Calculated properties

compound, symmetry, theory, result
Pt₃Sc₂Si₂, Pbam, r2SCAN meta-GGA, Sc 3d orbital occupancy per atom 1.9; E_F-referenced center of mass of the occupied Sc 3d partial DOS -2.68 eV; Pt 5d orbital occupancy per atom 8.9; E_F-referenced center of mass of the occupied Pt 5d partial DOS -4.28 eV; Si 3p orbital occupancy per atom 3.0; E_F-referenced center of mass of the occupied Si 3p partial DOS -4.46 eV
ordered Rb₂Te₀.₈Se₀.₂, I4/m, r2SCAN+rVV10, Rb 4p orbital occupancy per atom 6.0; occupied Rb 4p band centre relative to the VBM -10.85 eV; Te 5s orbital occupancy per atom 1.8; occupied Te 5s band centre relative to the VBM -8.59 eV; Te 5p orbital occupancy per atom 5.4; occupied Te 5p band centre relative to the VBM -0.24 eV
Ba₄AsI₂Cl, P2/m, r2SCAN+rVV10, I 5p orbital occupancy per atom 5.7; E_F-referenced center of mass of the occupied I 5p partial DOS -5.52 eV; Cl 3p orbital occupancy per atom 5.8; E_F-referenced center of mass of the occupied Cl 3p partial DOS -6.80 eV
CoF2, P42/mnm, r2SCAN+U, Co 3d orbital occupancy per atom 7.1; occupied Co 3d band centre relative to the VBM -2.16 eV; F 2p orbital occupancy per atom 5.7; occupied F 2p band centre relative to the VBM -4.24 eV